First-principles data

| Crystal | Space group | System | Method | Volume per atom [Å3/atom] |
|---|---|---|---|---|
| CsKAuBi intermetallic | Ama2, No. 40 | - | DFT (LDA) | 36.7 |
| ZrNbAl4 intermetallic | P6/mmm, No. 191 | - | vdW-DF-cx | 17.2 |
| NiCu2Al intermetallic | P4/mmm, No. 123 | - | DFT-r2SCAN | 11.6 |
| Ba2Ca2SiGeO8 | Pm, No. 6 | - | DFT-r2SCAN | 15.6 |
| Pt2Au intermetallic | Fmmm, No. 69 | - | MACE-MPA-0 (machine-learned potential) | 16.5 |
| CsH2I | Pmmn, No. 59 | (001) in-plane biaxial strain of +2.4% | mBEEF | 34.2 |
| Ga2Al4N3As3 | P3m1, No. 156 | - | vdW-DF2 | 17.8 |
| strontium nickel silicide (SrNiSi) | P4/nmm, No. 129 | (001) in-plane biaxial strain of -0.5% | DFT-HSE06 | 23.4 |
| potassium rubidium silver oxide (KRbAg2O4) | Amm2, No. 38 | at 2.5 GPa | DFT-r2SCAN | 17.8 |
| gallium aluminum phosphide (Ga3AlP4) | P-4m2, No. 115 | - | DFT-PBEsol | 20.2 |
| GaB4N3P2 | Imm2, No. 44 | - | optB88-vdW | 9.5 |
| MoRuAu intermetallic | Fmm2, No. 42 | - | N12 | 15.6 |
| TaAl2W6Ti3 | Imm2 | - | MACE-MPA-0 (machine-learned potential) | 16.0 |
| InGa4N2As3 | R3m, No. 160 | at 3 GPa | PET-OMAD-S (machine-learned potential) | 18.1 |
| Ba6Se3TeS2 | C2/m, No. 12 | (001) in-plane biaxial strain of -1% | PET-OMat-S (machine-learned potential) | 36.8 |
| Cs2BaMnBr6 | P-3m1 | - | DFT-HSE06 | 43.2 |